[PET-OMAD-S (machine-learned potential)] Hf2TaGe6 (C222), (001) surface, 13.8 Å film: surface energy σ = 1.61 J/m2
[WC] CsKNa₂Te₂ (P3̄m1): directionally averaged hole effective mass (harmonic mean) = 0.671 mₑ